Simulation summary

Compound	Theory	Result
reaction of ScBr3 with HCOOH to form Sc(HCOO)Br2 and HBr in the gas phase	ωB97X-D3(BJ)	new Sc–O bond length in the first product 2.09 angstrom; Sc–O Mayer bond order in the first product (new bond) 1.12; charge on Sc in the first product from Hirshfeld population analysis 0.60 e; r_H–Br (new bond in product 2) 1.42 angstrom; Mayer bond order of the new H-Br bond in the second product 0.99
gaseous Sc(OEt)3	PBE0-D3(BJ)	d(Sc-O), centre to ligand 1.873 angstrom; IAO atomic charge at the Sc centre 1.42 e; q_Bader(Sc), central atom 2.10 e